DFT results

epsilon-Hf3N2 | rev-vdW-DF2 | theoretical VBM–CBM gap: 0.0 eV
Al2LiPd [Fm-3m, no. 225], at 5 GPa | DFT-r2SCAN | elastic stiffness coefficient c44: 117.5 GPa | VRH Poisson's ratio: 0.279 | polycrystalline longitudinal sound velocity: 6.667 km s⁻¹ | transverse wave speed c_T in a polycrystalline solid: 3.691 km s⁻¹ | θ_D from elastic constants: 515.6 K